compound, symmetry, system, functional, remark, total magnetic moment per atom [μ_B/atom]
MgVO3, Cmcm, "+1.6% biaxial strain in the (100) plane, other dimensions held", DFT-r2SCAN, -, 0.20
Ba3Mn2O5, Immm, -, r²SCAN+rVV10, not the ground state, 0.68